Compound  Space group  System  Theory  Remark  Workfunction [eV]
HfZr5N5  No. 12  (100) surface, 14.5 Å thick film  BEEF-vdW  -  3.23
Ir2PdGa3  No. 123  (101) surface, 5.6 Å thick film  PBEsol  -  4.43
TaAu5  No. 12  (110) surface, 5.6 Å thick film  PBEsol  doubtful: this method may have relaxed the cell to another structure than the given one  4.95
Ti3V2C5  -  slab cut parallel to the (010) plane, about 8 Å thick, with tantalum in place of the outermost titanium  LDA  -  4.09
Li2CuSn2  No. 141  (001) surface, 9.6 Å thick film  r2SCAN  -  3.87
YCoAl2  -  slab cut parallel to the (001) plane, about 14 Å thick, with gallium in place of the outermost aluminum  PBEsol  -  4.22
GeSiC  No. 8  (010) surface, 5.0 Å thick film  r2SCAN  -  4.59
Mn2GaGe  No. 107  (110) surface, 5.7 Å thick film  r2SCAN  -  4.20
Ti2Ni  No. 140  (101) surface, 13.2 Å thick film  LDA  -  3.81
Y3PdZn2  No. 123  (110) surface, 7.5 Å thick film  optB88-vdW  -  3.59
UCoGe  No. 62  (010) surface, 4.3 Å thick film  r2SCAN  doubtful  4.31
YMn2GeSi  -  (100) film, about 8 Å thick  r2SCAN  doubtful  4.33
CuAl4  No. 166  (10-11) surface, 12.1 Å thick film  r2SCAN  -  4.30
Pt7Ag5  No. 12  (001) surface, 20.6 Å thick film  r2SCAN  -  5.24
Ca2MgAu  No. 123  (110) surface, 5.1 Å thick film  r2SCAN  -  2.68
HfZrCN  No. 156  (11-20) surface, 4.8 Å thick film  BEEF-vdW  -  3.63